Simulation summary

Within HSE, NiSi2 [Fm-3m] (+2.25% biaxial strain in the (110) plane, other dimensions held) is found to have a wavenumber of the lowest-lying optical phonon at the Brillouin zone centre (negative if imaginary) of 272.4 cm^-1.

fluorite-type PtSn2 [Fm-3m] (-2.4% biaxial strain in the (110) plane) was studied in GGA-PBEsol, where its wavenumber of the lowest-lying optical phonon at the Brillouin zone centre (negative if imaginary) equals 124.1 cm^-1.

Be2Hg2Se3Te [No. 160] was studied in PET-MAD-S 1.6 (machine-learned potential), where its wavenumber of the lowest-lying optical phonon at the Brillouin zone centre (negative if imaginary) equals 14.44 cm^-1.

Within GGA-PBEsol, ZnNbPt2 [No. 123] (lattice parameters set to MgNbPt2 values) is found to have a wavenumber of the lowest-lying optical phonon at the Brillouin zone centre (negative if imaginary) of 81.99 cm^-1.

Ga4AlP3Sb2 [No. 160] was studied in r²SCAN, where its wavenumber of the lowest-lying optical phonon at the Brillouin zone centre (negative if imaginary) equals 39.97 cm^-1.

Sr2CdO3 [I4/mmm] (at 16 GPa) was studied in GGA-PBEsol (remark: doubtful), where its wavenumber of the lowest-lying optical phonon at the Brillouin zone centre (negative if imaginary) equals 94.31 cm^-1.

Within PET-MAD-S 1.6 (machine-learned potential), W2Mo2Si7Ge [I4mm] (at 4.5 GPa) is found to have a wavenumber of the lowest-lying optical phonon at the Brillouin zone centre (negative if imaginary) of 153.9 cm^-1.

Ni2AuCu3 [P4/mmm] was studied in HSE, where its wavenumber of the lowest-lying optical phonon at the Brillouin zone centre (negative if imaginary) equals 92.54 cm^-1.

Cu4SSeTe2 [No. 156] ((10-10) plane strained biaxially by +1%) was studied in MACE-MPA-0 (machine-learned potential), where its wavenumber of the lowest-lying optical phonon at the Brillouin zone centre (negative if imaginary) equals 33.05 cm^-1.

Within SOGGA11, SrCaO2 [No. 141] is found to have a wavenumber of the lowest-lying optical phonon at the Brillouin zone centre (negative if imaginary) of 107.4 cm^-1, a mean electronic dielectric constant ε_∞ of 4.030, a long-wavelength index of refraction (isotropic average) of 2.007 and a birefringence Δn (n_e − n_o) of -0.005.

Within PET-OMat-S (machine-learned potential), Ga2AlAs3 [No. 20] is found to have a wavenumber of the lowest-lying optical phonon at the Brillouin zone centre (negative if imaginary) of 71.79 cm^-1, an average lattice thermal conductivity at 300 K of 24.12 W/m-K and an isotropic average of the lattice thermal conductivity tensor at 300 K in the absence of isotopic disorder of 24.41 W/m-K.

MgBeGe2P4 [I-4] (+1% biaxial strain in the (110) plane) was studied in PET-OMAD-S (machine-learned potential), where its wavenumber of the lowest-lying optical phonon at the Brillouin zone centre (negative if imaginary) equals 111.0 cm^-1.

As measured, unstrained FeS2 (pyrite, Pa-3) has a thermal conductivity of 37.9 W/(m K) (273 K). Within GGA-PBEsol, marcasite FeS2 [Pnnm] (+0.75% biaxial strain in the (001) plane) is found to have a wavenumber of the lowest-lying optical phonon at the Brillouin zone centre (negative if imaginary) of 207.2 cm^-1, an average lattice thermal conductivity at 300 K of 62.67 W/m-K and an isotropic average of the lattice thermal conductivity tensor at 300 K in the absence of isotopic disorder of 68.07 W/m-K.

Within GGA-PBEsol, Ca2LaTaO6 [No. 148] (P = 10 GPa) is found to have a wavenumber of the lowest-lying optical phonon at the Brillouin zone centre (negative if imaginary) of 89.79 cm^-1, a mean electronic dielectric constant ε_∞ of 4.509, a long-wavelength index of refraction (isotropic average) of 2.123 and a birefringence Δn (n_e − n_o) of -0.029.

Within r²SCAN, Hf3Zn2In [P4/mmm] (+1% uniaxial strain along [001]) is found to have a wavenumber of the lowest-lying optical phonon at the Brillouin zone centre (negative if imaginary) of 62.81 cm^-1.

Within r²SCAN, Ba2Ni3S5 [No. 65] is found to have a wavenumber of the lowest-lying optical phonon at the Brillouin zone centre (negative if imaginary) of -59.32 cm^-1.